Calculated properties

CuZnGaSe3 (Cm), 300 K / r2SCAN / cubic anharmonicity of the forces at classical thermal amplitudes as a percentage of the harmonic term: 21 / percent of heat-carrying phonon scattering due to four-phonon processes: 13 / wave-like tunneling share of κL in percent: 1